Computed values

| Formula | Symmetry | System | Functional | Remark | Calculated bandgap energy [eV] | experimental value |
|---|---|---|---|---|---|---|
| MoSeTe | P-6m2 | - | HSE06@PBE | - | 1.04 | - |
| NiPtFe2 | P4/mmm | 1 + 1 superlattice | PW91 | - | 0.00 | - |
| CsKSn₂I₆ | P4/mmm, No. 123 | 2 + 2 superlattice | LAK | - | 0.68 | - |
| BaSrTi₂O₆ | P4/mmm, No. 123 | 1 + 1 superlattice | GW (G0W0@PBEsol) | - | 3.27 | Ba0.5Sr0.5TiO3 (alloy, Pm-3m): optical gap 3.2 eV (film, spin-coated at 8000 rpm on Si, annealed at 850 C, Tauc plot from reflectance) |
| Sr₂TiSnO₆ | P4/mmm, No. 123 | - | HSE06 | - | 3.44 | - |
| PtAu | Cmmm, No. 65 | 1 + 1 superlattice | PBEsol | - | 0.00 | Au0.5Pt0.5 (alloy): band gap 0 eV (metallic, no gap) |
| CaAlIn | Imma, No. 74 | 1 + 1 superlattice | r2SCAN+rVV10 | - | 0.00 | - |
| SnGeSi₂O₈ | Pm, No. 6 | 1 + 1 superlattice | HSE06@PBE | - | 4.22 | - |
| AlGaNP | Pm, No. 6 | 2 + 2 superlattice | HSE06 | doubtful: the step to a band edge, which was taken from another method's bands, may not hold here | 0.00 | - |
| ordered Ta₀.₅Nb₀.₅N | Pmm2, No. 25 | 2 + 2 superlattice | PBE | - | 0.46 | - |
| ZrHfCN | P4/mmm, No. 123 | - | PBEsol | - | 0.00 | - |
| MgI₂ | - | two-dimensional (2D) nanosheet, two layers, parallel, I over a deeper I | LDA | - | 3.44 | - |
| HfTiPdZn | P4mm, No. 99 | 1 + 1 superlattice | r²SCAN | - | 0.00 | - |
| TiVCo₄Sn₂ | P4/nmm, No. 129 | 2 + 2 superlattice | LDA (VWN) | - | 0.00 | - |
| GeSiAs2O | Cc | - | HSE06@PBE | - | 1.34 | - |
| ordered Al₀.₅Ga₀.₅As | P3m1, No. 156 | 4 + 4 superlattice | PBEsol | - | 0.80 | - |